formula, case, method, remark, result
"initially bare α-Al2O3(0001), after replacing 5.1 O per nm² by S", in-plane supercell area: 1.37 nm2, r2SCAN+rVV10, "a rebuilt layer, which a real surface needn't reach; from a provisional projection", "average Al-O back-bond ICOHP before surface modification (bonds that stay intact, surface Al that receives 1 added S) -5.67 eV; average Al-O back-bond ICOHP after surface modification (unbroken bonds, surface Al with 1 added S) -5.44 eV"
"TiO2-terminated tetragonal SrTiO3(001), initially bare, with 7.4 O per nm² each replaced by 2 Cl", in-plane supercell area: 1.21 nm2, r2SCAN+rVV10, "a rebuilt layer, which a real surface needn't reach; from a provisional projection", "average Sr-O back-bond ICOHP before surface modification (bonds that stay intact, surface Sr that receives 2 added Cl) -0.58 eV; average Sr-O back-bond ICOHP after surface modification (unbroken bonds, surface Sr with 2 added Cl) -0.57 eV"